First-principles data

hexagonal Laves phase ScRu₂ / DFT (r2SCAN) / highest phonon frequency: 303 cm-1 / mean phonon frequency: 164 cm-1 / Debye temperature of the mean phonon frequency: 315 K / widest phonon gap: 13 cm-1 / zero point energy: 30.6 meV/atom / isochoric specific heat at 298 K: 0.286 J/(g K)
K₂NbF₇ (potassium heptafluoroniobate(V)) in P2₁/c / DFT (r2SCAN) / rms displacement at 298 K (F, a): 0.171 Å / rms displacement at 298 K (F, b): 0.170 Å / rms displacement at 298 K (F, c): 0.168 Å
Sr₂Cu(HSeO₃)₂(SeO₃)₂ in P1̄ / DFT (r2SCAN) (remark: without LO-TO splitting) / highest zone-center phonon frequency: 3390 cm-1
Sr₅Ga₂N₄ in Cmce, for T = 300 K / DFT (r2SCAN) / frequency below which heat is carried (50%): 43 cm-1 / frequency below which heat is carried (90%): 129 cm-1
LaRhTeO₆ in P3̄1c / DFT (r2SCAN) / nearest neighbours (Te–O): 1.94 Å / nearest neighbours (Rh–O): 2.04 Å / nearest neighbours (La–O): 2.44 Å
CaZn(AsO₄)F in C2/c, electron transport / HSE06 + SOC / Seebeck coefficient at 900 K (doping 1e+18 per cm³): -525 μV/K / Seebeck coefficient at 900 K (doping 1e+19 per cm³): -328 μV/K / Seebeck coefficient at 900 K (doping 1e+20 per cm³): -148 μV/K
SrIn₂As₂ in P6₃/mmc / r²SCAN+rVV10 (remark: without LO-TO splitting) / highest zone-center phonon frequency: 212 cm-1
KLiZnO₂ in C2/m, for T = 300 K / DFT (r2SCAN) / median speed (heat carriers along the best direction): 2.0 km/s / median lifetime (heat carriers along the best direction): 3.4 ps
anti-Ruddlesden–Popper Ba₄As₂O / r²SCAN + SOC (remark: The undoped crystal's own electrons and holes change the coefficient by 10 μV/K or more up to 10¹⁸ per cm³ at 900 K, and the second set's often at heavier doping and lower temperature too. Those values hang on the gap, and on giving electrons and holes the same relaxation time. r2SCAN usually makes a gap too narrow. HSE06 gives these bands a gap of 1.13 eV) / undoped conductivity over relaxation time (a, 600 K): 0.00080 ×10¹⁸ per Ω m s / undoped conductivity over relaxation time (a, 900 K): 0.029 ×10¹⁸ per Ω m s / undoped conductivity over relaxation time (c, 600 K): 0.00020 ×10¹⁸ per Ω m s / undoped conductivity over relaxation time (c, 900 K): 0.0073 ×10¹⁸ per Ω m s
Y₂MoO₆ in I4₁/acd / DFT (r2SCAN) / nearest neighbours (Mo–O): 1.79 Å / nearest neighbours (Y–O): 2.22 Å
KBrO₃ (potassium bromate) in R3m / DFT (r2SCAN) / powder d: 2.88 pm/V / largest d with pump and harmonic polarised alike: 3.71 pm/V / Miller ratio: 0.532 pm/V
TiV₃O₈ in P1, for T = 600 K / r²SCAN+U / lattice thermal conductivity: 4.2 W/(m K) / isotopically pure lattice thermal conductivity: 4.2 W/(m K) / lattice thermal conductivity in 100 nm grains: 3.5 W/(m K) / lattice thermal diffusivity: 1.3 mm²/s / isochoric heat capacity: 3.26 MJ/(m³ K) / heat capacity weighted anharmonic linewidth percent of frequency: 3.9
BiInSe₂ in R3m / hybrid DFT (HSE06) / electronic permittivity: 18.0 / refractive index: 4.24 / birefringence: 0.192 / reflectance below the gap: 0.382 / electronic polarisability: 23.7 Å³ per formula unit
ScAlO₃ (scandium aluminate) in P2₁/m / DFT (r2SCAN) / highest phonon frequency: 904 cm-1 / highest longitudinal phonon frequency at gamma: 904 cm-1 / mean phonon frequency: 438 cm-1 / Debye temperature of the mean phonon frequency: 840 K / widest phonon gap: 0 cm-1 / zero point energy: 81.4 meV/atom
Cr₂SiO₄ (chromium(II) orthosilicate) in Fddd / r²SCAN+U / mean phonon frequency (Cr): 227 cm-1 / mean phonon frequency (Si): 585 cm-1 / mean phonon frequency (O): 494 cm-1
YNi4B in P6/mmm / DFT (r2SCAN) / phonon-limited resistivity at 300 K: 18 μΩ cm
CuTe₂ (copper ditelluride) in Pa3̄ / DFT (r2SCAN) / mean phonon frequency (Cu): 97 cm-1 / mean phonon frequency (Te): 95 cm-1
C₁₀H₁₈CaO₅ in P1̄, hole transport / r²SCAN + SOC (remark: The holes are so heavy that they may hop rather than move in bands, which the calculation assumes) / Seebeck coefficient at 600 K (doping 1e+18 per cm³): 873 μV/K / Seebeck coefficient at 600 K (doping 1e+19 per cm³): 674 μV/K / Seebeck coefficient at 600 K (doping 1e+20 per cm³): 476 μV/K / Seebeck coefficient at 600 K (doping 1e+21 per cm³): 275 μV/K
Ge(SeO₃)₂ in P2₁/c, electron transport / HSE06 + SOC / highest power factor over relaxation time (300 K): 4.4 ×10¹⁰ W/(m K² s) / highest power factor over relaxation time (600 K): 12 ×10¹⁰ W/(m K² s) / highest power factor over relaxation time (900 K): 22 ×10¹⁰ W/(m K² s)
KYP₂O₇ (potassium yttrium pyrophosphate) in Cmcm, hole transport / HSE06 + SOC / highest power factor over relaxation time (300 K): 13 ×10¹⁰ W/(m K² s) / highest power factor over relaxation time (600 K): 24 ×10¹⁰ W/(m K² s) / highest power factor over relaxation time (900 K): 26 ×10¹⁰ W/(m K² s)
CaO₂ (calcium peroxide) in C2/c, for T = 300 K / DFT (r2SCAN) / lattice thermal conductivity (a): 13 W/(m K) / lattice thermal conductivity (b): 14 W/(m K) / lattice thermal conductivity (c): 12 W/(m K)
MgZnSi2P4 in I-4, at 300 K / DFT (r2SCAN) / lattice thermal conductivity: 19 W/(m K) / isotopically pure lattice thermal conductivity: 20 W/(m K) / lattice thermal conductivity in 100 nm grains: 6.8 W/(m K) / lattice thermal diffusivity: 11 mm²/s / isochoric heat capacity: 1.73 MJ/(m³ K) / heat capacity weighted anharmonic linewidth percent of frequency: 0.70
MgZnSe2 in Cm, electrons / HSE06 + SOC / highest power factor over relaxation time (300 K): 1.7 ×10¹⁰ W/(m K² s) / highest power factor over relaxation time (600 K): 4.7 ×10¹⁰ W/(m K² s) / highest power factor over relaxation time (900 K): 8.3 ×10¹⁰ W/(m K² s)
niobium tin carbide MAX phase in P6₃/mmc / DFT (r2SCAN) / mean linear thermal expansion (1000 K): 8.6 ppm/K / mean linear thermal expansion (1300 K): 8.6 ppm/K